Mg:HfO2 in the non-polar Pbcn phase, with Mg on 3.12% of cation sites and compensating V_O on 1.56% of O sites, fully relaxed, single Hf31MgO63 SQS by r2SCAN+rVV10 -> volume per cation 36.36 Å^3